We ran LDA on tetradymite-type Sb₂SeTe₂ (remark: doubtful: it includes the strain energy of another functional's geometry) and found that its E_form is -0.2 eV atom⁻¹. We ran HSE06@PBE on a sheet of MoSeTe (R3m) (1 layer) and found that its theoretical E_g is 1.8 eV. We ran PET-OMat-S (machine-learned potential) on a neutral In antisite on the Al site (In_Al) (6-fold site) in AlInO₃ (Cm) (relative to the pure elements, supercell of 30 atoms) and found that its E_form is 3.4 eV. We ran PET-OMat-S (machine-learned potential) on Bi substituting for Sb (Bi_Sb) in CuMnSb (I4̄m2) (site fraction 1/8) (remark: doubtful) and found that its ΔE_sub is 0.6 eV. We ran PBEsol on a (100)-oriented surface of Cu₃KS₂ (C2/m) (6.6 Å slab) and found that its electron work function is 3.4 eV. We ran PBE on a (101)-oriented surface of CuAl2-type NiZr₂ (6.1 Å slab) and found that its surface energy is 1.7 J/m². We ran PBEsol on the neutral Rh vacancy (V_Rh) in CdO₈Rh₄Zn (F4̄3m) (supercell of 28 atoms) (remark: doubtful: the moment doesn't fit the electron count, so bands are partly filled on this k-mesh) and found that its net spin magnetic moment per cell is 0.866 Bohr magnetons and its largest local magnetic moment (spin contribution) is 0.170 Bohr magnetons. When Cd substituting for Al (Cd_Al) in alpha-AlNaO₂ (+1.2% biaxial strain in the (0001) plane (indexed on the ordered cell), 1 in 7) is calculated with PBE, the lattice constant a is 2.935 Å, the length of lattice vector c is 16.29 Å, the mean dopant-site bond length (CN = 6) is 2.189 Å and the change in cell volume per atom is 1.327 %. We ran PBE+D3(BJ) on an isolated sheet of NbS₂Se₂W (Cm) (layer number N = 1) and found that its N(E) within ~0.2 eV of E_F is 0.540 states/eV per atom. When an isolated sheet of SSc₄SeTe₄ is calculated with r2SCAN (remark: doubtful: it includes the strain energy of another functional's geometry), the ΔE_mix vs. isostructural 2D Sc₄SeTe₅ and 2D Sc₄SeS₅ is 18.02 meV atom⁻¹. We ran PBEsol on a (112̄0)-oriented surface of CCrHf₂N₂ (P3m1) (9.5 Å slab) and found that its magnetic moment is 0.2 μB per atom. When a (110)-oriented surface of zinc-blende CdO (9.1 Å slab) is calculated with PET-OMat-S (machine-learned potential), the surface energy is 0.7 J/m². In experiments on CdO (Fm-3m), the mean surface energy is 0.5 J/m² (rough surface enthalpy from heat of dissolution of powder, heat of solution calorimetry).